Computed values

Calculations on W$_{4}$GaAlC$_{2}$ (tungsten gallium aluminum carbide) (P$\bar{6}$m2, #187) (-1% uniaxial strain along [0001]) with GGA-PBEsol yield a density of states within about 0.2 eV of the Fermi level of 0.538 states/eV per atom, an energy relative to the unstrained cell of 0.874 meV/atom and a uniaxial stress, positive in tension of -1.912 GPa.

Calculations on WTiS$_{2}$Se$_{2}$ (P3m1, #156) with LDA (VWN) yield a density of states within about 0.2 eV of the Fermi level of 0.330 states/eV per atom.